Computed values

Compound	System	Method	Remark	Average number of W neighbors per N atom	Average number of N neighbors per W atom	Mean W-W coordination number
amorphous WN	without spin, neighbours within 0.45 Å of the summed covalent radii	r2SCAN	a learned potential made the glass	4.36	4.36	9.13